Crystal, System, Theory, Remark, Result
V_O near the a-Al₂O₃/a-InGaZn₄O₇ interface, 0.1 Å into the amorphous Al2O3 from interface 1, r2SCAN, one site in one model; shallow levels aren't counted; a nearby site is lower; a lower state of another sort isn't counted; a lower structure may be missing, stable charge state across the a-InGaZn₄O₇ band gap 2 e
clean Cu(111), "Si atom (bonded to 3 H, and to 2 Cu of the surface) of intact adsorbed Si2H6, coverage 1.14 per nm²", PBEsol ΔSCF on r2SCAN+rVV10 geometries, "its lab check passed, but had no case like this; partly dissociated, with a bond stretched by over 18%; at best metastable, as a reacted form is lower", BE(Si 2p3/2) relative to the Fermi edge with single-line experimental calibration 99.84 eV